Calculated properties

Calculations on Mo on an interstitial site at the Shockley partial with a 30° angle between Burgers vector and dislocation line in Si (Fd-3m, no. 227) (Burgers vector 1/6⟨112⟩, line along ⟨110⟩, glide plane (111), core structure: glide set, with its core atoms paired along the line, one defect per 15.4 Å of line) with HSE06 on r2SCAN geometries (remark: the same calculation in r2SCAN missed its lab check) yield a binding energy to the dislocation (positive if they attract, Fermi level 0.16 eV above the valence band) of 0.18 eV and a binding energy to the dislocation (positive if they attract, Fermi level 1.11 eV above the valence band) of 0.08 eV.

Calculations on H loss from cyclo[CCHCHCHCH]* to the surface, giving cyclo[CCCHCHCH]* + H*, on Al/Sc-terminated Al3Sc(111) with RPBE//rev-vdW-DF2 yield an activation barrier from the adsorbed reactant of 1.38 eV.

Calculations on P_O in α-quartz SiO2 (P3_221, no. 154) (μ_tot(q = +4) = 1 μB, μ_tot(q = +3) = 0 μB, q = +4 in a metastable atomic configuration) with HSE06 (remark: it has rearranged away from the named sites; one charge is never the lowest (negative U); an unsure charge correction; such values missed their lab check) yield a relaxation energy (charge +4, from the geometry of charge +3) of 2.14 eV and a relaxation energy (charge +3, from the geometry of charge +4) of 2.82 eV.

Calculations on AgSr (Pnma, no. 62) (r²SCAN geometry, b < c < a setting) with HSE06 + Boltzmann transport with a constant mean free path (remark: the same calculation in r2SCAN missed its lab check) yield an ordinary weak-field Hall coefficient at 295 K (negative if electron-like) (field along a) of 3.46 ×10⁻¹⁰ m³/C, an ordinary weak-field Hall coefficient at 295 K (negative if electron-like) (field along b) of -2.43 ×10⁻¹⁰ m³/C, an ordinary weak-field Hall coefficient at 295 K (negative if electron-like) (field along c) of -0.117 ×10⁻¹⁰ m³/C and an ordinary weak-field Hall coefficient at 295 K (negative if electron-like) (averaged over directions) of 0.303 ×10⁻¹⁰ m³/C.

Calculations on Zn2Sc (P6_3/mmc, no. 194) with rev-vdW-DF2 (remark: not checked against measurements) yield a formation energy of -0.36 eV/atom.

With DD-r2SCAN + one-dimensional multiphonon theory with HSE06 coupling, we obtain for Sb_N in wurtzite GaN (total magnetic moment 1 μB for q = +3 and 2 μB for q = +2) (remark: the spin is unsure; one vibration describes it poorly; the repulsion is overstated; such values missed their lab check badly, and real capture can be far faster) a direct multiphonon capture cross-section at 300 K (hole capture at charge +2) of 1.3e-20 cm².

Calculations on gaseous MoOCl4⁻ (doublet, anion of: tetrachlorooxomolybdenum) with ωB97X-D3(BJ) yield a Hirshfeld charge on the Mo atom of 0.64 e, a Hirshfeld charge on the O atom of -0.30 e, a Hirshfeld charge on each Cl atom of -0.33 e, a Hirshfeld spin population on the Mo atom of 0.85, a Hirshfeld spin population on the O atom of -0.04 and a Hirshfeld spin population on each Cl atom of 0.05.

Calculations on an O atom (bonded to 2 In and 2 Zn; 3.18 Å from the defect) at an O vacancy (charge 0; the missing O was bonded to 1 In and 3 Zn; nearest metals In at 1.7 Å, Zn at 1.7 Å, Zn at 1.7 Å, Zn at 2.6 Å and Zn at 3.3 Å) in amorphous In-Zn oxide (In:Zn = 1:1) with HSE06 on r2SCAN geometries (remark: such values missed their lab check; a learned potential made the glass) yield a quadrupole coupling C_Q of ¹⁷O of -2.80 MHz.

Calculations on Co_i in cubic InP (F-43m, no. 216) with HSE06 (remark: a lower state may be missing; less sure for a partly filled d or f shell; this method missed its lab check) yield a transition level above valence band (+2/+1) of 0.33 eV and a transition level below conduction band (+2/+1) of 1.09 eV.

With PBEsol, we obtain for substitutional Sn (Ir site) at the 1/2⟨110⟩ dislocation of 60° character in Ir (Fm-3m, no. 225) (b = 1/2⟨110⟩, line direction ⟨110⟩, slip plane (111), defect spacing of 8.1 Å along the line) a distance from Sn to its nearest atom (at the core) of 2.66 Å, a Löwdin charge of Sn (at the core) of -0.26 e, a distance of its best site from the core's centre of 4.2 Å and an excess Voronoi volume of its best site in the clean core of 8.2 %.

Calculations on the Y adatom on Al/Y-terminated D019 Al3Y(0001) (unreconstructed) with PBEsol (remark: not checked against measurements; this ideal face wouldn't be stable in equilibrium) yield an effective formation energy (against the bulk, stoichiometric crystal at 300 °C) of 0.51 eV.

With rev-vdW-DF2, we obtain for CH2C(CH)OH adsorbed on Cu(111) (remark: this method missed its lab check) a formation energy (against CH4(g), H2O(g) and H2(g)) of 4.25 eV.